Calculated properties

Q: What does r²SCAN+U+rVV10 give for MnSb2H4F16 [P-1]?
A: The Mn magnetic moment is 4.27 μB.

Q: What does r²SCAN+rVV10 give for C6H12N6O10Zn [P-1]?
A: The elastic stiffness constant C11 is 28.4 GPa, the elastic stiffness constant C12 is 14.9 GPa, the elastic stiffness constant C13 is 24.7 GPa, the elastic stiffness constant C22 is 35.7 GPa, the elastic stiffness constant C23 is 21.6 GPa and the elastic stiffness constant C33 is 88.3 GPa.